First-principles data

When Hg2AsI in R3m is calculated with PET-MAD-S 1.6 (machine-learned potential), the elastic constant C44 is 2.86 GPa and the Poisson's ratio (Hill average) is 0.370.